Q: What does RPBE ΔSCF on r2SCAN+rVV10 geometries give for a surface Ti atom (bonded to 5 N, and to N of the adsorbate; 0.1 Å below the adsorbate-free surface's top heavy atom; one of 2 alike) beside intact adsorbed SiH(NMe2)3 on bare TiN (100) substrate (at a coverage of 0.86/nm²) (remark: its lab check passed, but had no case like this; its calibration, in a metal, may not carry over)?
A: The core-level Ti 2p3/2 binding energy (from the Fermi level, calibrated to one measured line) is 454.74 eV.

Q: What does transition-state theory on r2SCAN+rVV10 with PBEsol's prefactor give for a single Cu adatom on Ru(0001) with Si in a quarter of its top layer (remark: not checked against measurements; the slab's magnetism may be an artefact; the added element's arrangement is assumed; only a scale, as the barrier is under 3 kT)?
A: The rate per path of hopping in the easiest direction (400 °C) is 1.1e+11 s⁻¹.

Q: What does TASK on r2SCAN geometries give for Mo-doped SnO<sub>2</sub> (P42/mnm, 6.25% of Sn sites substituted, 1.7×10²¹ cm⁻³) (periodic charge-neutral doping, pristine r2SCAN lattice constants, SOC not included) (remark: not checked against measurements)?
A: The theoretical band gap of the undoped host is 2.658 eV.

Task: estimate the HSE06 on r2SCAN+rVV10 geometries result for a heterostructure of monolayer SnSe<sub>2</sub> on polar monolayer CuInP<sub>2</sub>Se<sub>6</sub> ((√3×√3)R30° on (1×1), polar layer strained to fit, with SnSe<sub>2</sub> on its Cu-bearing face and its dipole pointing toward that face) (remark: not checked against measurements).
Answer: theoretical band gap 1.3 eV

Q: What does r2SCAN+rVV10 give for a reorganized amorphous InGaZnO<sub>4</sub> surface with OH termination after HF adsorption to a coverage of 5.2 nm⁻² (1.16 nm² supercell) (remark: a rebuilt layer, which a real surface needn't reach; one patch of a glass that a learned potential made)?
A: The number of broken back bonds in the cell is 7.

Task: estimate the r2SCAN+rVV10 result for SiH2(NMe2)2 adsorbed on bare Cu(111) (adsorbed without dissociation, 1.14/nm²).
Answer: deformation energy of the surface 0.12 eV, deformation energy of the adsorbate 1.12 eV, interaction energy of the deformed adsorbate and surface -2.75 eV and nonlocal dispersion term of the adsorption energy -0.72 eV

Task: estimate the ωB97M-V//ωB97X-D3(BJ) result for the gas-phase dissociative electron attachment e⁻ + PMe2(NCO) → PMe(NCO)⁻ + CH3 (remark: not checked against measurements).
Answer: thermochemical threshold energy at 0 K 1.86 eV

Task: estimate the ωB97M-V/SMD//B3LYP-D4 result for Ge–Ge oxidation by H<sub>2</sub>O<sub>2</sub>(aq) in the GeHF<sub>2</sub>-GeH<sub>3</sub> cluster model of Ge (extra explicit H2O: 3, etchant: 1 mol/L, reaction type: multistep oxidation) (remark: this method missed its lab check).
Answer: Gibbs energy of the reactant complex relative to the separated reactants (25 °C) 23.4 kJ/mol, Gibbs energy of the first transition state relative to the separated reactants (Ge-O forms and 2 H transfers, 25 °C) 62.8 kJ/mol, Gibbs energy of the intermediate relative to the separated reactants (adduct, 25 °C) 50.4 kJ/mol, Gibbs energy of the second transition state relative to the separated reactants (Ge-O forms, Ge-Ge breaks, O-O breaks and H transfer, 25 °C) 117.9 kJ/mol and Gibbs energy of the product complex relative to the separated reactants (25 °C) -355.0 kJ/mol